Simulation summary

Fe<sub>2</sub>O<sub>3</sub> (Pnma) by r2SCAN+U -> D<sub>calc</sub> 4.79 g cm⁻³, energy relative to the most stable decomposition products 46 meV atom⁻¹ [expt.: Fe2O3 (hematite, R-3c): density = 5.2 g/cm³ (298 K)]
Mn<sub>4</sub>NaP<sub>3</sub> (I4mm) by r²SCAN -> D<sub>calc</sub> 3.48 g cm⁻³, energy relative to the most stable decomposition products 53 meV atom⁻¹, E<sub>coh</sub> 3.58 eV per atom
Heusler MgNi2In (Fm-3m) by PBEsol -> D<sub>calc</sub> 7.52 g cm⁻³, electronic density of states at the Fermi level N(E<sub>F</sub>) 0.57 per eV per atom
VNaBr<sub>3</sub> (R3c) by r2SCAN+U+rVV10 -> D<sub>calc</sub> 4.03 g cm⁻³
Na3SbS3 (R3m) by r²SCAN -> D<sub>calc</sub> 2.61 g cm⁻³, energy relative to the most stable decomposition products 38 meV atom⁻¹, E<sub>coh</sub> 3.10 eV per atom
NaCo2As2 (I4/mmm) by r²SCAN -> D<sub>calc</sub> 5.68 g cm⁻³, energy relative to the most stable decomposition products -13 meV atom⁻¹, E<sub>coh</sub> 3.56 eV per atom, electronic density of states at the Fermi level N(E<sub>F</sub>) 0.39 per eV per atom
GaAgGeSe<sub>4</sub> (I-4) by r2SCAN+rVV10 -> D<sub>calc</sub> 5.41 g cm⁻³, energy relative to the most stable decomposition products -14 meV atom⁻¹, E<sub>coh</sub> 3.45 eV per atom [expt.: GaAgGeSe4 (tetragonal, I-42d): density = 5.389 g/cm³ (calculated from X-ray cell)]
LiBrO4·3H2O (P63mc) by r2SCAN+D4 -> D<sub>calc</sub> 2.45 g cm⁻³, energy relative to the most stable decomposition products 94 meV atom⁻¹
Fe<sub>4</sub>U<sub>3</sub>Ge<sub>4</sub> (Immm) by r²SCAN -> D<sub>calc</sub> 10.49 g cm⁻³, energy relative to the most stable decomposition products 8 meV atom⁻¹, E<sub>coh</sub> 4.88 eV per atom, electronic density of states at the Fermi level N(E<sub>F</sub>) 0.88 per eV per atom
MoNaBr<sub>4</sub> (I4<sub>1</sub>md) by r²SCAN -> D<sub>calc</sub> 4.25 g cm⁻³, energy relative to the most stable decomposition products 112 meV atom⁻¹, E<sub>coh</sub> 3.03 eV per atom
RhMn<sub>2</sub>Ge (P4/mmm) by r²SCAN -> D<sub>calc</sub> 8.42 g cm⁻³, E<sub>coh</sub> 4.31 eV per atom, electronic density of states at the Fermi level N(E<sub>F</sub>) 0.578 per eV per atom
PtNiV (Cmcm) by r²SCAN -> D<sub>calc</sub> 13.11 g cm⁻³, energy relative to the most stable decomposition products 70 meV atom⁻¹, E<sub>coh</sub> 5.41 eV per atom, electronic density of states at the Fermi level N(E<sub>F</sub>) 0.71 per eV per atom
cubic ZrZnF<sub>6</sub> by r²SCAN -> D<sub>calc</sub> 3.44 g cm⁻³, E<sub>coh</sub> 5.04 eV per atom
InPt<sub>4</sub>Sc<sub>3</sub> (R-3m) by r²SCAN -> D<sub>calc</sub> 12.09 g cm⁻³, E<sub>coh</sub> 5.83 eV per atom, electronic density of states at the Fermi level N(E<sub>F</sub>) 0.49 per eV per atom
MgY<sub>4</sub>O<sub>4</sub>S<sub>3</sub> (R-3m) by r²SCAN -> D<sub>calc</sub> 4.48 g cm⁻³, energy relative to the most stable decomposition products 0 meV atom⁻¹, E<sub>coh</sub> 6.41 eV per atom
ZrCs<sub>2</sub>Te<sub>2</sub>S (Cmcm) by PBE -> D<sub>calc</sub> 4.04 g cm⁻³, E<sub>coh</sub> 3.78 eV per atom
Fe<sub>2</sub>LiF<sub>6</sub> (C2) by r2SCAN+U -> D<sub>calc</sub> 3.96 g cm⁻³
MoNiO<sub>3</sub> (R3c) by r2SCAN+U -> D<sub>calc</sub> 6.25 g cm⁻³, energy relative to the most stable decomposition products 80 meV atom⁻¹
Mo2F7 (Cmcm) by r2SCAN+U -> D<sub>calc</sub> 4.13 g cm⁻³, energy relative to the most stable decomposition products 58 meV atom⁻¹
Tl<sub>3</sub>PO<sub>4</sub> (Fm-3m) by r2SCAN+rVV10 -> D<sub>calc</sub> 8.22 g cm⁻³, energy relative to the most stable decomposition products 89 meV atom⁻¹, E<sub>coh</sub> 4.36 eV per atom
Cs3LiAg2Bi2 (C2/m) by r2SCAN+rVV10 -> D<sub>calc</sub> 5.65 g cm⁻³, E<sub>coh</sub> 2.34 eV per atom
Ga2HfSe4 (P3m1) by r²SCAN -> D<sub>calc</sub> 5.71 g cm⁻³, energy relative to the most stable decomposition products 2 meV atom⁻¹, E<sub>coh</sub> 4.22 eV per atom
SrAg2Ta2O7 (I4/mmm) by r2SCAN+rVV10 -> D<sub>calc</sub> 7.83 g cm⁻³, energy relative to the most stable decomposition products 60 meV atom⁻¹, E<sub>coh</sub> 6.23 eV per atom
BeP<sub>2</sub>O<sub>5</sub>F<sub>2</sub> (C2/c) by r2SCAN+rVV10 -> D<sub>calc</sub> 2.68 g cm⁻³, energy relative to the most stable decomposition products -7 meV atom⁻¹, E<sub>coh</sub> 5.36 eV per atom